First-principles data

With HSE06, we obtain for Hg3Zr2Ti3Br10 (Cm, No. 8) a calculated band gap of 1.1 eV.
Calculations on LaYCu6Ga4Rh4O24 (P2/m, No. 10) with r2SCAN yield a bulk modulus of 228 GPa.